Within LDA on r2SCAN+rVV10 geometries, a 180° domain wall on the (010) plane of Pca2_1 ZrO2 (with the tetragonal pattern reversed and the polar layers in register, which is locally Pbca, strained across the polar axis by +3% along a and 0% along b) (remark: not checked against measurements) is found to have a domain wall energy per unit area of -13 mJ/m² and a coherent domain-wall motion barrier per step, with O kept in its cation tetrahedron of 620.7 mJ/m².

Within HSE06 on r2SCAN+rVV10 geometries, the 180° domain wall on (100) in polar orthorhombic (Pca21) HfO2 (with the tetragonal pattern kept and the polar layers shifted by half a cell, strained across the polar axis by 0% along a and -1.5% along b) (remark: not checked against measurements) is found to have a domain wall energy per unit area of 428 mJ/m².